Computed values

Calculations on the atomic O adsorbate on the Ru(0001) slab (the most weakly bound atom of an adsorbed layer of 5.2 O atoms/nm² (3 per cell), with the others left on the surface, most stable site) with rev-vdW-DF2 yield a vibrational wavenumber of O in the frozen host (lowest of its three modes) of 353 cm^-1, a vibrational wavenumber of O in the frozen host (intermediate mode of three) of 355 cm^-1 and a highest of three vibrational eigenfrequencies with only the O atom free to move of 493 cm^-1. Calculations on the Sc–Mn pair (neutral atoms, isolated) (lowest electronic state found, relative to the separate atoms) with scalar-relativistic MP2 (remark: not checked against measurements; far from CCSD(T), as second order isn't enough) yield an interaction energy at a separation of 1.1 Å of 28.59 eV, an interaction energy at a separation of 1.2 Å of 13.51 eV, an interaction energy at a separation of 1.3 Å of 4.327 eV and an interaction energy at a separation of 2 Å of -1.182 eV. With r2SCAN+rVV10, we obtain for a substrate-free ZrO2 film with a thickness of 6 cation layers, cut parallel to the (010) plane of the polar Pca21 crystal (polar axis c, with 1 × (O replaced by 2 Cl) on each face per 27 Å² cell) (remark: not checked against measurements) a mean surface M–(μ_2-Cl) bond distance of 2.62 Å, a Bader partial charge averaged over surface chlorine atoms bridging 2 cations of -0.64 e, a mean surface M–(μ_2-O) bond distance of 1.91 Å, a Bader partial charge averaged over surface oxygen atoms bridging 2 cations of -1.14 e, a mean surface M–(μ_4-O) bond distance of 2.19 Å and a Bader partial charge averaged over surface oxygen atoms bridging 4 cations of -1.36 e. Calculations on a surface O atom (bonded to Si; accepting an H bond from N, accepting an H bond from O; 0.1 Å above the adsorbate-free surface's top heavy atom) beside intact adsorbed HNMe2 on (0001)-oriented crystalline SiO2 (α-quartz) with 9.7 geminal surface hydroxyls per nm² (coverage 0.70 per nm²) with HSE06 ΔSCF on r2SCAN+rVV10 geometries (remark: its lab check passed, but had no case like this) yield an O 1s binding energy (referenced to the vacuum level of the adsorbate-free surface, calibrated to one measured line) of 536.14 eV and an O 1s chemical shift referenced to the substrate's own O 1s line of -1.85 eV. With harmonic transition-state theory on rev-vdW-DF2, we obtain for splitting of chemisorbed SiBr2I into adsorbed SiBr2 and an iodine adatom on Si-terminated TaSi2(10-12) (remark: this method missed its lab check on barriers; the surface itself rearranges) a log10 of the reverse rate coefficient in s⁻¹ per surface site at 300 °C, for unit coverages of the reacting species of 8.9. With HSE06, we obtain for a defect pair of a missing zinc atom and indium-site hafnium (v_Zn–Hf_In) in InGaZnO4 (IGZO) [No. 10] (Ga and Zn ordered in rows, charge 0, spin 1/2, on the In site with 6 O at a mean 2.19 Å, about C1 symmetry, nucleus: O with 1 Hf at 2.00 Å and 2 In at 2.11 Å, 3.06 Å from the atom with the most spin) (remark: this charge is never the stable one) a principal component of A(¹⁷O) with the smallest absolute value of -2.27 MHz, an intermediate-magnitude principal value of the ¹⁷O hyperfine tensor of -2.36 MHz, a ¹⁷O A-tensor eigenvalue of largest magnitude of -14.8 MHz and a core contribution to the ¹⁷O Fermi contact term of 3.23 MHz. With HSE06, we obtain for carbon-site molybdenum (Mo_C) in 3C-silicon carbide (charge +2, Mo relaxed off the site) (remark: from a small supercell, whose images affect the defect strongly) a length of each of the 3 shortest Mo–Si contacts, counting neighbors of Mo and of its unrelaxed position of 2.25 Å, a Mo–Si stretching force constant for the 3 nearest Si atoms among the neighbors of Mo and of its initial site of 18.3 eV/Å², a length of each of the 3 shortest Mo–C contacts, counting neighbors of Mo and of its unrelaxed position of 2.34 Å, a Mo–C stretching force constant for the 3 nearest C atoms among the neighbors of Mo and of its initial site of 5.7 eV/Å², a Mo–Si distance (4th nearest Si among the neighbors of Mo and of its original site) of 2.71 Å and a longitudinal spring constant between molybdenum and its 4th nearest silicon atom among the neighbors of its relaxed and initial positions of 4.1 eV/Å². Calculations on gaseous Ti(OEt)2 (name: diethoxotitanium) with PBE0-D3(BJ)//ωB97X-D3(BJ) (remark: not checked against measurements) yield an IE_v of 6.46 eV, an adiabatic ionisation energy of 6.23 eV, a vertical electron affinity of 0.32 eV, an electron affinity (adiabatic) of 0.39 eV and a vertical detachment energy of the anion of 0.40 eV. Calculations on methylsilane adsorbed on Si(100)-2×1:Cl, with a single Cl on every dimer atom (1.18 nm² cell, gas at 10 Pa) with transition-state theory on rev-vdW-DF2//r2SCAN+rVV10 (remark: not checked against measurements) yield a log10 of the fractional coverage of physisorbed or chemisorbed intact molecules in equilibrium with the gas at 250 °C, not counting reactions of -9.2. With transition-state theory on rev-vdW-DF2//r2SCAN+rVV10, we obtain for the reaction Hf(NMe2)4 → HfC8H24N4(H)* (in which the surface's O-H bond parts, with what it took from the surface in brackets; Hf(NMe2)4 = tetrakis(dimethylamido)hafnium) at a full inhibitor layer of hexafluoroacetylacetone (enol) (bound by Hhfac + OH* → C5HO2F6* + H2O; 2.5 per nm²) on amorphous HfO2 with 6.7 OH per nm² (1.19 nm² cell, gas at 10 Pa) (remark: not checked against measurements; an unconfirmed saddle; one patch of a glass that a learned potential made; other bonds change too; the product can fall back, so it assumes a further step that takes 1 s; with estimated vibrations) a log10 of net reaction events per site per second at 150 °C, disregarding competing reactions of -22.0, a log10 of net reaction events per site per second at 250 °C, disregarding competing reactions of -21.7 and a log10 of net reaction events per site per second at 350 °C, disregarding competing reactions of -21.6. Calculations on Li and Ga co-doped wurtzite ZnO (4.17% and 4.17% of cation sites, respectively) (stress-free, one quasi-random Zn44Li2Ga2O48 cell) with HSE06 (remark: the same calculation in r2SCAN+rVV10 missed its lab check) yield a high-frequency relative permittivity ε∞ perpendicular to c of 3.66 and an ε∞ parallel to c of 3.72. With r2SCAN, we obtain for substitutional Mn on the Al sublattice at the (211) twin boundary in θ-CuAl2 (substituting for Al 1.1 Å from the boundary plane, one solute atom per 0.74 nm²) (remark: not checked against measurements) a solute binding energy relative to a substitutional site in bulk CuAl2, negative if bound of -0.42 eV.